Computed values

Within r2SCAN+rVV10, a neutral Sb atom on N's site in H-covered GaN(0001)-2×2 with N adatoms (1.05 nm² cell) (remark: includes a rearrangement of the surface) is found to have a mean length of the Sb atom's bonds to the host (in an adatom's place) of 2.70 Å, a mean Sb–host bond distance with Sb in the 2nd atomic layer of 2.59 Å and a ⟨d(Sb–host)⟩, layer 4 of 2.55 Å.